Computed values

formula & symmetry & functional & remark & excess enthalpy over a mechanical mixture of P63mc CdS and P63mc ZnS [meV per atom] \\
\hline
Cd₃ZnS₄ & P6₃mc & mBEEF & doubtful: it includes the strain energy of another functional's geometry & 8.156 \\
CdZnS₂ & Pmc2₁ & BLYP & doubtful: it includes the strain energy of another functional's geometry & 12.76 \\